DFT results

Task: estimate the r²SCAN+rVV10 result for K3Zn4InF12 (Im-3m).
Answer: calculated density 4.53 g/cm^3, energy relative to the most stable decomposition products 16 meV atom⁻¹ and cohesion energy 3.86 eV/atom

Task: estimate the r²SCAN+rVV10 result for K7BiTe2 (Immm).
Answer: calculated density 2.90 g/cm^3, energy relative to the most stable decomposition products 19 meV atom⁻¹ and cohesion energy 2.31 eV/atom

Q: What does r²SCAN+rVV10 give for Sn(SeO4)F2 (P4/n)?
A: The calculated density is 3.57 g/cm^3, the energy relative to the most stable decomposition products is 71 meV atom⁻¹ and the cohesion energy is 3.82 eV/atom.

Task: estimate the r²SCAN+rVV10 result for Ca3Pr4C2Br10 (C2/m).
Answer: calculated density 4.45 g/cm^3 and energy relative to the most stable decomposition products 148 meV atom⁻¹

Task: estimate the r2SCAN meta-GGA result for YNi2 (P6/mmm).
Answer: calculated density 6.69 g/cm^3, energy relative to the most stable decomposition products 28 meV atom⁻¹, cohesion energy 4.82 eV/atom and density of states at the Fermi energy 0.35 per eV per atom

Q: What does r2SCAN meta-GGA give for ErCo3Si2 (Imma)?
A: The calculated density is 8.46 g/cm^3, the energy relative to the most stable decomposition products is 15 meV atom⁻¹ and the density of states at the Fermi energy is 0.28 per eV per atom.

Q: What does r²SCAN+U give for TlPbY15Ni15O56 (C2)?
A: The calculated density is 6.09 g/cm^3.

Measurements on GeS (Pnma) find a cohesive energy of 715 kJ/mol, or 3.71 eV per atom (heats of formation). Measurements on GeS (amorphous) find a density of 3.31 g/cm³.
Task: estimate the r2SCAN meta-GGA result for germanium(II) sulfide (Pmc2_1).
Answer: calculated density 3.79 g/cm^3, energy relative to the most stable decomposition products 74 meV atom⁻¹ and cohesion energy 3.64 eV/atom

Task: estimate the r2SCAN meta-GGA result for IrCu3 (P4/nmm).
Answer: calculated density 12.98 g/cm^3, energy relative to the most stable decomposition products 36 meV atom⁻¹, cohesion energy 4.67 eV/atom and density of states at the Fermi energy 0.38 per eV per atom

Q: What does r2SCAN meta-GGA give for Cs2MgBr4 (I4/mmm)?
A: The calculated density is 3.90 g/cm^3, the energy relative to the most stable decomposition products is 9 meV atom⁻¹ and the cohesion energy is 3.13 eV/atom.

Q: What does r2SCAN meta-GGA give for Ti6Fe5In2 (R-3m)?
A: The calculated density is 6.65 g/cm^3, the energy relative to the most stable decomposition products is 118 meV atom⁻¹, the cohesion energy is 4.44 eV/atom and the density of states at the Fermi energy is 0.62 per eV per atom.

Task: estimate the r2SCAN meta-GGA result for Cs5H4 (P-3m1).
Answer: calculated density 3.16 g/cm^3, energy relative to the most stable decomposition products 40 meV atom⁻¹, cohesion energy 1.61 eV/atom and density of states at the Fermi energy 0.14 per eV per atom

Task: estimate the r²SCAN+rVV10 result for Ni2SnSe2 (I4/mmm).
Answer: calculated density 7.18 g/cm^3, energy relative to the most stable decomposition products 250 meV atom⁻¹, cohesion energy 3.87 eV/atom and density of states at the Fermi energy 0.58 per eV per atom

Task: estimate the r2SCAN meta-GGA result for IrPd20AgGe8Te6 (Cm).
Answer: calculated density 9.84 g/cm^3, energy relative to the most stable decomposition products 62 meV atom⁻¹, cohesion energy 4.19 eV/atom and density of states at the Fermi energy 0.31 per eV per atom

Task: estimate the DFT (PBEsol) result for HfTi2Ta2C4As (P6_3/mmc).
Answer: calculated density 10.57 g/cm^3, energy relative to the most stable decomposition products -16 meV atom⁻¹ and density of states at the Fermi energy 0.38 per eV per atom

Task: estimate the r²SCAN+D4 result for Zr6As5N2H2 (R-3m).
Answer: calculated density 6.27 g/cm^3, energy relative to the most stable decomposition products 235 meV atom⁻¹ and density of states at the Fermi energy 0.27 per eV per atom

Q: What does r²SCAN+rVV10 give for yttrium oxyselenide (I4/mmm)?
A: The calculated density is 5.51 g/cm^3, the energy relative to the most stable decomposition products is 45 meV atom⁻¹ and the cohesion energy is 6.84 eV/atom.

Task: estimate the r2SCAN meta-GGA result for La3Lu2Ga3O12 (Ia-3d).
Answer: calculated density 6.99 g/cm^3, energy relative to the most stable decomposition products -26 meV atom⁻¹ and cohesion energy 6.37 eV/atom

Q: What does r²SCAN+rVV10 give for GdBi31O16Se32 (P1)?
A: The calculated density is 8.09 g/cm^3, the energy relative to the most stable decomposition products is 56 meV atom⁻¹ and the cohesion energy is 3.48 eV/atom.

Task: estimate the r2SCAN meta-GGA result for Pr12Ni5Tl (Immm).
Answer: calculated density 7.23 g/cm^3, energy relative to the most stable decomposition products -1 meV atom⁻¹ and density of states at the Fermi energy 0.84 per eV per atom

Q: What does r²SCAN+rVV10 give for Zn3BeTe4 (Pmn2_1)?
A: The calculated density is 5.59 g/cm^3, the energy relative to the most stable decomposition products is 10 meV atom⁻¹ and the cohesion energy is 2.87 eV/atom.

Task: estimate the r²SCAN+D4 result for ZnSiO2(OH)2 (Pc).
Answer: calculated density 3.36 g/cm^3

Task: estimate the r2SCAN meta-GGA result for NiAlSi (R-3m).
Answer: calculated density 4.57 g/cm^3, cohesion energy 4.80 eV/atom and density of states at the Fermi energy 0.305 per eV per atom

Q: What does PBE0 give for TcSi23O48 (C2)?
A: The calculated density is 2.62 g/cm^3 and the energy relative to the most stable decomposition products is 49 meV atom⁻¹.